Calculated properties

Within PBEsol ΔSCF on r2SCAN+rVV10 geometries, a surface Si atom (bonded to 4 O, and to O of the adsorbate; 1.5 Å below the adsorbate-free surface's top heavy atom) beside intact adsorbed MeOH on dried a-SiO2 slab with a free OH coverage of 1.4 nm⁻² and strained Si exposed at the surface (coverage 0.69 × 10¹⁴ cm⁻²) (remark: its lab check passed, but had no case like this; one small patch, and a learned potential made the glass; the surface is metastable, as it has a lower form) is found to have a binding energy E_b of the silicon 2p3/2 level with respect to the vacuum level of the surface without adsorbates (calibrated to one measured line) of 109.34 eV and a binding energy offset of the silicon 2p3/2 photoemission peak from the substrate's own peak of 0.76 eV.
A surface Si atom (bonded to 3 Si, and to N of the adsorbate; 0.4 Å below the adsorbate-free surface's top heavy atom) beside intact adsorbed pyridine on bare Si(100) in the p(2×2) buckled-dimer reconstruction (coverage 0.85 × 10¹⁴ cm⁻²) was studied in HSE06 ΔSCF on r2SCAN+rVV10 geometries, where its binding energy E_b of the silicon 2p3/2 level with respect to the vacuum level of the surface without adsorbates (calibrated to one measured line) equals 105.01 eV and its binding energy offset of the silicon 2p3/2 photoemission peak from the substrate's own peak equals 0.72 eV.